First-principles data

Formula, Symmetry, Functional, Atomic volume [Å³/atom]
SnZr2HfTe8, "Cm, No. 8", r2SCAN+D3(BJ), 31.3